Calculations on a (31-40) grain boundary in Ru with C for its roomy atom with r2SCAN (CP2K, on a learned potential's structure, mesh ang: 28, transmission mesh ang: 130) yield a specific resistance of 0.953 fΩ m². Calculations on the O-doped Ru (10$\bar{1}$2) GB (substitutional, loose site) with LDA (CP2K, on a learned potential's structure) yield a specific resistance of 0.621 fΩ m². Calculations on the Ru (11$\bar{2}$3) grain boundary with C at interstitial site 1, S at interstitial site 2, a vacancy at the loose site and substitutional C at the tight site with r2SCAN (CP2K, on a learned potential's structure) yield a specific resistance of 0.84 fΩ m². With r2SCAN (CP2K, on a learned potential's structure, mesh ang: 28, transmission mesh ang: 130), we obtain for a (20-23) grain boundary in Ru with S in hole 2 a specific resistance of 0.781 fΩ m². With LDA (SIESTA, unrelaxed, basis: single-ζ polarised, mesh ang: 24, reach ang: 9, transmission mesh ang: 90), we obtain for a Σ3(111) grain boundary in Cu, second form, with C for its roomy atom and its tight atom taken out, in a 5-fold cell a specific resistance of 0.454 fΩ m². Calculations on the W Σ13(510) GB + B_i (site 1) with r2SCAN (CP2K, on a learned potential's structure, mesh ang: 44, transmission mesh ang: 260) yield a specific resistance of 1.019 fΩ m². With r2SCAN (CP2K, on a learned potential's structure, mesh ang: 28, transmission mesh ang: 130), we obtain for the Cu Σ9(114) GB with interstitial S (site 1) and substitutional O (large-volume site) a specific resistance of 0.985 fΩ m². Calculations on W Σ3(112) GB + P (interstitial, site 1) with r2SCAN (our DFT code, on a learned potential's structure, mesh ang: 28, transmission mesh ang: 130) yield a specific resistance of 1.355 fΩ m². Calculations on a (20-21) grain boundary in Ru with S in hole 1 and O in hole 3 with LDA (CP2K, on a learned potential's structure, f shell: True) yield a specific resistance of 0.879 fΩ m². Calculations on the Mo Σ5(310) GB with a vacancy at its small-volume site (3× supercell) with r2SCAN (our DFT code, on a learned potential's structure) yield a specific resistance of 0.907 fΩ m². Calculations on a Σ9(221) grain boundary in Rh with B in hole 1 and N in hole 2 and S in hole 3 with r2SCAN (our DFT code, on a learned potential's structure) yield a specific resistance of 0.815 fΩ m². With r2SCAN (our DFT code, on a learned potential's structure, lead ang: 30, mesh ang: 28, transmission mesh ang: 130), we obtain for a Σ19(116) grain boundary in Mo with S in hole 1 and O in hole 2 and N for its tight atom a specific resistance of 1.387 fΩ m².